First-principles data

Formula  Symmetry  System  Theory  Remark  Defect formation energy [eV]
Y3ScIn4N8  Cm  neutral N vacancy (next to 4 In and 2 Y), 32-atom cell, from the pure elements  r2SCAN+rVV10  -  2.54
Cs2ZnF5 (cesium zinc fluoride)  P4/mmm, #123  neutral F vacancy (V_F) (6-fold site), 32-atom cell, from the pure elements  r2SCAN+SOC  doubtful: it includes the strain energy of another functional's geometry  0.66
YZnPS  -  neutral P-on-S antisite in a sheet, 32-atom cell, from the pure elements  GAM  -  3.20
ordered Cd0.75Zn0.25S  Pm, #6  neutral Cd vacancy (V_Cd) (site 6 of 6), 32-atom cell, from the pure elements  r²SCAN  doubtful: the cells may be in different spin or electronic states, so their differences needn't come from the stated change  4.45
intermetallic Zr2MnZn  P4/mmm, #123  neutral Zn vacancy (V_Zn), 32-atom cell, from the pure elements  HSE  doubtful: it includes the strain energy of another functional's geometry  1.88
intermetallic Mg5Y3  Cmmm, #65  neutral Mg vacancy (V_Mg) (site 2 of 3), 32-atom cell, Y-rich  GGA-PBEsol  -  1.28
KAg3CdC6N6  P312, #149  neutral N vacancy (V_N), 34-atom cell, from the pure elements  DFT-LDA  doubtful: it includes the strain energy of another functional's geometry  6.07
ordered GeS0.25Te0.75  Cm, #8  neutral Te vacancy (V_Te) (site 1 of 4), 32-atom cell, from the pure elements  optB86b-vdW  doubtful: it includes the strain energy of another functional's geometry  2.29
intermetallic NbPd9Ag2  P4/mmm, #123  neutral Ag on the Pd site (Ag_Pd) (site 2 of 4), 24-atom cell, from the pure elements  SevenNet-l3i5 (machine-learned potential)  -  -0.29
MgIrO4 (magnesium iridium oxide)  P21/c, #14  neutral O self-interstitial (O_i), 24-atom cell, from the pure elements  OFR2  doubtful: it includes the strain energy of another functional's geometry  1.52
intermetallic Y4Rh3Pt  P4/mmm, #123  neutral Rh vacancy (V_Rh) (site 3 of 3), 32-atom cell, from the pure elements  GGA-PBEsol  -  1.44
Sc3SeS2  Immm  neutral Se vacancy, 30-atom cell, from the pure elements  MACE-MPA-0 (machine-learned potential)  -  3.22
CuAlGe (copper aluminum germanide)  F-43m, #216  neutral Cu on the Al site (Cu_Al), 24-atom cell, from the pure elements  HSE  doubtful: it includes the strain energy of another functional's geometry  0.33
Sr2Au4Ge3As  P-4m2, #115  neutral Ge vacancy (V_Ge) (4-fold site), 30-atom cell, from the pure elements  rev-vdW-DF2  doubtful: it includes the strain energy of another functional's geometry  0.34
In3Ga3AlAs7 (indium gallium aluminum arsenide)  P1, #1  neutral As on the In site (As_In) (site 2 of 3), 28-atom cell, from the pure elements  DFT-LDA  doubtful: it includes the strain energy of another functional's geometry  1.67
intermetallic TaW7  R-3m, #166  neutral W vacancy (V_W) (site 3 of 3), 32-atom cell, W-rich  GGA-PBEsol  -  4.33
ordered Ba0.75Sr0.25Au  Im-3m, #229  neutral Ba vacancy (V_Ba), 32-atom cell, from the pure elements  OFR2  doubtful: it includes the strain energy of another functional's geometry  1.74
In6P2As3Sb  C2, #5  neutral Sb on the P site (Sb_P) (site 1 of 2), 36-atom cell, from the pure elements  MACE-MPA-0+D3(BJ) (machine-learned potential)  -  0.44
CaSb2F12  -  neutral F vacancy (site 5 of 6) in a sheet, 30-atom cell, from the pure elements  SevenNet-0 (machine-learned potential)  -  3.32
La4YLuO9  Cm  neutral La vacancy (site 3 of 4), 30-atom cell, from the pure elements  GGA-PBEsol  doubtful  12.70
ordered Sn0.5Ge0.5Sb2Te4  Pm, #6  neutral Sb vacancy (V_Sb) (site 2 of 4), 28-atom cell, from the pure elements  PET-MAD-S 1.6 (machine-learned potential)  doubtful: it includes the strain energy of another functional's geometry  0.27
MgNi4P2  P42/mnm  neutral Ni-on-Mg antisite, 28-atom cell, from the pure elements  GGA-PBEsol  -  1.29
ordered PtS1.5Se0.5  Pm, #6  neutral S vacancy (V_S) (site 2 of 3), 24-atom cell, from the pure elements  HSE06+D3(BJ)  doubtful: it includes the strain energy of another functional's geometry  2.66
Hf10Ge7 (hafnium germanide)  P-31m, #162  neutral Hf vacancy (V_Hf) (site 2 of 3), 34-atom cell, Ge-rich  GGA-PBEsol  -  1.07